Calculated properties

GGA-PBEsol run on GaAl₃O₆ (#146), +3% uniaxial strain parallel to [0001] finished: energy relative to the unstrained structure = 9.046 meV atom⁻¹, σ (uniaxial, tension positive) = 11.28 GPa
GGA-PBEsol run on Si₂GeSn (#115), -1% uniaxial strain parallel to [001] finished: energy relative to the unstrained structure = 0.676 meV atom⁻¹, σ (uniaxial, tension positive) = -0.851 GPa
GGA-PBEsol run on LaYTa₂O₈ (#3), (010) biaxial strain, ε = +1% finished: energy relative to the unstrained structure = 2.297 meV atom⁻¹, mean biaxial stress (tension positive) = 3.041 GPa
GGA-PBEsol run on β-Ge₃N₄, (0001) biaxial strain, ε = -1.5% finished: energy relative to the unstrained structure = 7.958 meV atom⁻¹, mean biaxial stress (tension positive) = -6.295 GPa
GFN1-xTB (tight binding) run on SiGe (#166), (0001) biaxial strain, ε = +1% finished: energy relative to the unstrained structure = 2.104 meV atom⁻¹, mean biaxial stress (tension positive) = 1.464 GPa
Stillinger-Weber (force field) run on CdHgSeTe (#156), (0001) biaxial strain, ε = -2% finished: energy relative to the unstrained structure = 6.687 meV atom⁻¹, mean biaxial stress (tension positive) = -1.736 GPa
GFN1-xTB (tight binding) run on SiC (#156), applied [0001]–[11̄00] shear of +2.25% finished: energy relative to the unstrained structure = 2.069 meV atom⁻¹, tangential stress = 2.606 GPa
GGA-PBE run on In₄As₃Sb (#38), (001) biaxial strain, ε = -4.5% finished: energy relative to the unstrained structure = 28.26 meV atom⁻¹, mean biaxial stress (tension positive) = -3.393 GPa
SevenNet-0+D3(BJ) (machine-learned potential) run on WSSe (#187), (0001) biaxial strain, ε = -1% finished: energy relative to the unstrained structure = 2.946 meV atom⁻¹, mean biaxial stress (tension positive) = -2.539 GPa
r²SCAN run on wurtzite BeSe (P63mc), -3% biaxial strain in the (0001) plane finished: energy relative to the unstrained structure = 21.36 meV atom⁻¹, mean biaxial stress (tension positive) = -6.736 GPa
PET-MAD-S 1.6 (machine-learned potential) run on W2MoN3 (P3m1), +2% biaxial strain in the (0001) plane finished: energy relative to the unstrained structure = 8.596 meV atom⁻¹, mean biaxial stress (tension positive) = 6.288 GPa
MACE-MPA-0 (machine-learned potential) run on PbSbAsO6 (P-31c), +2.4% biaxial strain in the (0001) plane finished: energy relative to the unstrained structure = 14.05 meV atom⁻¹, mean biaxial stress (tension positive) = 6.459 GPa
DFT-LDA run on MgBi₂TiO₆ (#146), biaxially strained by +1.6% in the (0001) plane, cell otherwise fixed finished: energy relative to the unstrained structure = 6.226 meV atom⁻¹, mean biaxial stress (tension positive) = 5.487 GPa
GGA-PBE run on InGa₂AlO₆ (#8), applied [001]–[010] shear of +2.25% finished: energy relative to the unstrained structure = 0.647 meV atom⁻¹, tangential stress = 0.785 GPa
rigid-ion Morse (force field) run on Mg₂TiGeO₆ (#146), (0001) biaxial strain, ε = -1.6% finished: energy relative to the unstrained structure = 7.322 meV atom⁻¹, mean biaxial stress (tension positive) = -7.314 GPa
rigid-ion Morse (force field) run on Mg₃Al₂O₆ (#160), (0001) biaxial strain, ε = +0.8% finished: energy relative to the unstrained structure = 1.269 meV atom⁻¹, mean biaxial stress (tension positive) = 2.403 GPa